DFT results

formula	space group	case	functional	theoretical band gap [eV]	experiment
tetragonal BeO (beryllium oxide)	P4₂/mnm, #136	(110) in-plane biaxial strain of +1%	DFT-HSE06	8.9	unstrained BeO (P63mc): band gap = 10.5 eV
monoclinic Ga₄SiO₈	C2/m, #12	(001) in-plane biaxial strain of +1.5%	DFT-HSE06	4.4	-